Calculated properties

* copper at the Σ5 (001) twist grain boundary in body-centered cubic molybdenum, Mo substitutional site, 0.4 Å off the boundary plane, 1 solute/0.99 nm²: r²SCAN (remark: this method missed its lab check) E_seg vs. substitutional solute in bulk Mo (E_seg < 0: segregation favored) -0.89 eV
* In at the Mo(001)/TiN(001) coincidence interface, solute substitution for Mo at a distance of 3.0 Å from the interface plane, one solute per 0.79 nm², 8:9 surface-cell coincidence, 45° rotation, strain on TiN -0.7% and -0.7%: r²SCAN (remark: not checked against measurements; an idealized interface, with no sites tried inside the TiN) E_seg vs. substitutional solute in bulk Mo (E_seg < 0: segregation favored) -0.47 eV